| compound | space group | case | functional | remark | result |
|---|---|---|---|---|---|
| ZnAl2O4 spinel | Fd-3m | V substituting for Zn, 1 in 8 | DFT-HSE06 | doubtful: the run may have ended in a false, metastable or unconverged electronic or spin state | computed E_gap (HOMO-LUMO) 1.020 eV |
| Mg2Y4MnCrB2 | I4/mmm, #139 | - | DFT-HSE06 | - | formation energy -0.09 eV per atom |
| TaRh6Pt5 | Cmmm | (010) surface, 17.4 Å film | DFT (LDA) | - | density of states N(E) averaged over approximately E_F ± 0.2 eV 1.278 states/eV per atom |
| In3Bi3SeS7 | Cm, #8 | - | DFT-PBEsol | - | formation energy -0.39 eV per atom |
| Sc5MnCu4(101) slab | P4/mmm, #123 | 12.5 Å thick film | EV93 | - | density of states N(E) averaged over approximately E_F ± 0.2 eV 0.846 states/eV per atom; spin polarisation in the vicinity of the Fermi level -12.37 %; largest local spin magnetic moment μ_spin 2.765 Bohr magnetons |
| Ac2SiBr2 | - | neutral V_{Br} defect in a sheet, 35 atoms/cell | HISS | - | largest local spin magnetic moment μ_spin 0.042 Bohr magnetons |
| SnCd3Se4 | I-42m, #121 | - | WC | - | conduction-band effective mass 0.31 mₑ |
| Zr3VTe8 | R-3m, #166 | - | DFT (LDA) | doubtful: it includes the strain energy of another functional's geometry | formation energy -0.69 eV per atom |
| In2GaAl3P6 | P3m1, #156 | neutral V_{In} defect (site 2 of 2), 36 atoms/cell | revTPSS | doubtful | computed widest gap in the density of states around E_F 0.575 eV |
| NaSbS2 | - | (001)-oriented slab, roughly 11 Å in thickness, outermost Na sites occupied by Ag | BEEF-vdW | - | computed E_g^dir 0.509 eV |
| Ga2AlN2P | Imm2, #44 | neutral Al_{P} defect, 30-atom supercell, elemental reference states | LAK | doubtful: it includes the strain energy of another functional's geometry | formation energy 3.60 eV |
| NaBaNb2O6 | Cmmm | neutral Nb interstitial, 30-atom cell | DFT-HSE06 | - | density of states N(E) averaged over approximately E_F ± 0.4 eV 0.202 states/eV per atom |
| CdSnO3 | R3c, #161 | - | PBEsol+D3 | - | cell volume per atom 12.6 Å³ per atom |
| Au8In2SnPbSb4 | Cmmm, #65 | - | DFT-HSE06 | - | formation energy -0.03 eV per atom |
| MnFe2CoPt2(110) slab | P4mm, #99 | 5.6 Å thick film | DFT-PBEsol | - | density of states N(E) averaged over approximately E_F ± 0.2 eV 1.270 states/eV per atom; spin polarisation in the vicinity of the Fermi level -26.10 % |
| FeB | Cmcm, #63 | - | PBEsol+DMFT | - | largest long-lived d-shell local moment in the paramagnetic state 0.800 Bohr magnetons; maximum instantaneous local moment of a d shell 1.839 Bohr magnetons |
| Bi2O2Te | I4/mmm | Se substituting for Te, 1 in 5 | DFT-PBEsol | - | density of states N(E) averaged over approximately E_F ± 0.4 eV 0.075 states/eV per atom |
| Ba2Pt5Si | I4mm, #107 | In_{Si} defect, site fraction 1/4 | PET-MAD-S 1.6 (machine-learned potential) | - | substitution energy E_sub 1.79 eV |
| ZrMo3C2N2 | C2/m, #12 | - | DFT-HSE06 | - | density of states N(E) averaged over approximately E_F ± 0.2 eV 0.135 states/eV per atom |
| In4AlP4As | I-4m2, #119 | Si_{Al} defect, site fraction 1/5 | r2SCAN+rVV10 | doubtful | substitution energy E_sub 2.12 eV |
| Mg14MnGa | P-6m2, #187 | neutral Mn_{Mg} defect (next to 12 Mg), 48-atom supercell, elemental reference states | r2SCAN+rVV10 | doubtful: it includes the strain energy of another functional's geometry | formation energy 0.18 eV |
| SrPd2As4 | I4/mmm, #139 | - | DFT-PBEsol | - | Debye temperature from elastic wave velocities 157.1 K |
| Mg2HfZrSb4 | P2/m, #10 | - | PET-OMat-S (machine-learned potential) | - | cell volume per atom 25.8 Å³ per atom |
| La2Rh3PdSn2 | P3m1, #156 | In_{Sn} defect (next to 3 Pd and 3 Rh), site fraction 1/8 | OFR2 | doubtful: it includes the strain energy of another functional's geometry | substitution energy E_sub 0.34 eV |
| CaMgAl | C2/m, #12 | neutral V_{Al} defect, 36 atoms/cell | vdW-DF-C09 | - | density of states N(E) averaged over approximately E_F ± 0.4 eV 0.574 states/eV per atom |
| NiYb(010) slab | Pnma, #62 | 9.7 Å thick film | DFT-r2SCAN | - | workfunction 3.25 eV |
| TiMn2S6 | P-3m1, #164 | neutral Ti_{Mn} defect, 36 atoms/cell | r2SCAN+rVV10 | - | total magnetization of the cell 20.99 Bohr magnetons; largest local spin magnetic moment μ_spin 3.133 Bohr magnetons |
| CuCo2Sn2 | P2/c, #13 | Pt_{Co} defect (11-fold site), site fraction 1/12 | DFT-r2SCAN | - | a 4.094 Å; lattice parameter b 7.196 Å; lattice parameter c 5.237 Å; ⟨d_NN⟩ (dopant site, 11-fold coordination) 2.718 Å; atomic volume change ΔΩ/Ω_0 1.804 % |
| WRu2Pt | P4/mmm | neutral Pt vacancy, 32-atom cell, from the pure elements | DFT-PBEsol | - | formation energy 3.93 eV |
| Hf2CSn | R-3m, #166 | Y_{Hf} defect, site fraction 1/14 | r2SCAN+D3(BJ)-ATM | doubtful: it includes the strain energy of another functional's geometry | substitution energy E_sub -0.05 eV |
| Sr3CaGe2O8 | Amm2, #38 | - | DFT-HSE06 | - | formation energy -2.53 eV per atom |
| AuCu2 | P63/mmc | - | DFT-r2SCAN | - | a 4.888 Å; lattice parameter c 7.792 Å |